First-principles data

hexagonal Hf<sub>5</sub>In (#189), (10-10) slab, 14.1 Å thick / LDA / work function 2.93 eV
calcium, (0001)-oriented film, ≈13-Å-thick layer / r²SCAN / work function 3.19 eV